First-principles data

CaSnF6 [No. 132] | r²SCAN+rVV10, without spin-orbit coupling, over all directions | electron effective mass m* 0.69 m_0
Zn5BeGa2Al10O24 [C2], carriers: electrons | HSE06 with spin-orbit coupling where it matters, over all directions | electron effective mass m* 0.38 m_0
KNbO3 [Amm2] | r²SCAN, without spin-orbit coupling, over all directions | electron effective mass m* 0.59 m_0
InVF3 [No. 221] | r²SCAN+rVV10 | electron effective mass m* 0.42 m_0
BaC2 (barium carbide) [No. 152] | HSE06 with spin-orbit coupling where it matters, over all directions | electron effective mass m* 0.60 m_0
NaTlBi2Ti2O8 [No. 4] | r²SCAN+rVV10 | electron effective mass m* 1.44 m_0
Cd(OH)Cl (cadmium hydroxychloride) [No. 186] | r²SCAN+rVV10, without spin-orbit coupling, over all directions | electron effective mass m* 0.33 m_0
Po4O4(SeO3)(TeO3)3 [P1], carriers: electrons | HSE06 with spin-orbit coupling where it matters, over all directions | electron effective mass m* 0.67 m_0